DFT results

At the r²SCAN+D3(BJ)-ATM level, an As dopant on a S site in KScS₂ (R-3m) (sublattice concentration 1/14) shows a substitution energy E_sub of 3.6 eV.

According to DFT (r2SCAN), a Hg dopant on an In site (site 1 of 3) in In₆GaAs₇ (I-4m2) (sublattice concentration 1/12) has a substitution energy E_sub of 1.5 eV.

According to r²SCAN-L, an Al dopant on a Ga site in Y₃GaO (Cmcm) (sublattice concentration 1/6) has an electronic density of states near the Fermi level (within about 0.4 eV) of 0.721 states/eV per atom.

At the DFT (r2SCAN) level, a (0 0 1) slab of TiVGe (P4/nmm) (14.0 Å thin film) shows a WF of 3.3 eV.

According to DFT (r2SCAN), Cs₄RhO₄ (I4/m) (remark: not the ground state) has a formation energy per atom of -1.3 eV atom⁻¹.

According to vdW-DF, BaOs4Sb12 (Im-3) has an electronic density of states near the Fermi level (within about 0.4 eV) of 0.739 states/eV per atom.

According to DFT-LDA, a neutral C interstitial in TaPd₆Te (P4/mmm) (32-atom cell, μi = μi(pure element)) (remark: doubtful: it includes the strain energy of another functional's geometry) has a formation energy E_f of 2.0 eV.

At the DFT-LDA level, alpha-Co (P6₃/mmc) (remark: doubtful) shows a mean magnitude of the group velocity on the Fermi surface of 3.315 10⁵ m/s.

According to TASK, Ru4Rh (P-3m1) has an electronic density of states near the Fermi level (within about 0.4 eV) of 0.871 states/eV per atom.

According to DFT (r2SCAN), VSi₂O₆ (C2/c) has a formation energy per atom of -2.8 eV atom⁻¹.

At the DFT (r2SCAN) level, a neutral Li interstitial in PbRuTeO₆ (P312) (27-atom cell, μi = μi(pure element)) shows a formation energy E_f of -2.2 eV.

According to hybrid DFT (HSE06), V7Ge (Pm-3) has an electronic density of states near the Fermi level (within about 0.4 eV) of 0.664 states/eV per atom.